Calculations on the point defect Vac(O)⁰ (next to 3 Ga and 1 In) in CuInGa4O8 (copper indium gallium oxide) [F-43m, No. 216] (supercell of 28 atoms) with PBEsol yield a DOS within ~0.4 eV of E_F of 0.418 states/eV per atom, a total spin magnetic moment of the cell of 0.000 μ_B and a maximum local spin moment of 0.000 μ_B.

Calculations on NiAg2Al4 [I4mm] with PBEsol yield an atomic volume of 15.0 Å³ per atom.

With evGW0@r²SCAN, we obtain for the point defect Co(Si) in reidite (ZrSiO4) (1 in every 4 substituted) a calculated energy separation between the highest filled and lowest empty states of 2.806 eV.

Calculations on a neutral Sc vacancy in ScRh2NiB [P4/mmm] (30-atom cell, from the pure elements) with PBEsol yield an E_f of 5.66 eV.